Calculated properties

Calculations on vacancy-ordered double perovskite Cs$_{2}$HfI$_{6}$ with r2SCAN meta-GGA yield a calculated band gap of 2.5 eV.